- monoclinic CsTaB2O6 in Cm, start: r²SCAN: GW (G0W0 from r²SCAN) computed band gap 5.69 eV